DFT results

Q: What does DFT (PBEsol) give for FrK2As (Fm-3m) (remark: doubtful)?
A: The mh* (harmonic average over directions) is 0.242 m_0.

Q: What does AM05 give for Bi substituting for Si in LiGaSi2O6 clinopyroxene (C2/c) (site fraction 1/8) (remark: doubtful: it includes the strain energy of another functional's geometry)?
A: The substitution energy E_sub is 7.4 eV.

Q: What does hybrid DFT (HSE06) give for a neutral Al-on-Ni antisite defect in NbRuNiAl (I-4m2) (32-site supercell)?
A: The D(E) averaged from about 0.4 eV below to about 0.4 eV above EF is 0.349 states/eV per atom.

Q: What does DFT-LDA give for PtBiSb (001) (P213) (13.2 Å thick film)?
A: The work function is 4.6 eV.

Q: What does hybrid DFT (HSE06) give for Y5PtAu4 (101) (P4/mmm) (10.4 Å thick film)?
A: The calculated Eg is 0.0 eV.

Task: estimate the PBEsol+DMFT result for Ir4CoAl5 (101) (P4/mmm) (11.6 Å thick film).
Answer: maximum dynamically screened moment of a d shell in the paramagnetic state 0.203 Bohr magnetons, highest instantaneous on-site magnetic moment of the d electrons 1.347 Bohr magnetons and effective mass enhancement 1.134

Task: estimate the DFT (PBEsol) result for SnGe3Se8 (C2) (remark: doubtful).
Answer: average electronic part of the relative permittivity 8.164 and isotropically averaged refractive index n(λ → ∞) 2.857

Task: estimate the BEEF-vdW result for Ru3Ir2Co (P-3m1).
Answer: D(E) averaged from about 0.2 eV below to about 0.2 eV above EF 1.110 states/eV per atom, spin polarization near EF -11.38 % and largest on-site spin moment 1.446 Bohr magnetons

Task: estimate the DFT (r2SCAN) result for a neutral O interstitial in VTiTaC3 (P3m1) (24-atom cell).
Answer: D(E) averaged from about 0.4 eV below to about 0.4 eV above EF 0.299 states/eV per atom

Task: estimate the DFT (r2SCAN) result for Pd4Ge (100) (Cmmm) (4.0 Å thick film) (remark: doubtful).
Answer: D(E) averaged from about 0.2 eV below to about 0.2 eV above EF 0.536 states/eV per atom

Q: What does DFT (PBEsol) give for a neutral Cr vacancy in BaZnCr2O8 (R-3) (36-atom cell)?
A: The net magnetic moment of the simulation cell (spin only) is 6 Bohr magnetons and the largest on-site spin moment is 1.376 Bohr magnetons.

Task: estimate the hybrid DFT (HSE06) result for La2Mn2CGe2 (010) (C2/m) (6.1 Å thick film).
Answer: calculated Eg 0.0 eV

Task: estimate the HSE06@PBE result for Al2BP2As (100) (I-4m2) (3.6 Å thick film).
Answer: EA 3.1 eV

Q: What does hybrid DFT (HSE06) give for the (010) surface of Cs2AgVS4 (Fddd) (13.9 Å film)?
A: The valence band maximum below the vacuum level is 5.0 eV.

Task: estimate the HSE03 result for Na2Tl3Br5 (110) (C2/m) (8.4 Å thick film) (remark: doubtful: it includes the strain energy of another functional's geometry).
Answer: surface formation energy 0.2 J/m2

Task: estimate the MACE-MPA-0 (machine-learned potential) result for ordered CdSe0.125S0.375Te0.5 (Pm).
Answer: G_VRH 13.23 GPa, polycrystalline Young's modulus (Hill) 35.64 GPa, highest Γ-point phonon frequency of the simulation cell 252.0 cm^-1, energy relative to the composition-weighted average of Cd2SeTe and Cd2STe in their R3m forms -0.647 meV atom⁻¹, Poisson's ratio (Hill) 0.347 and longitudinal wave velocity of the polycrystalline aggregate 3.312 km/s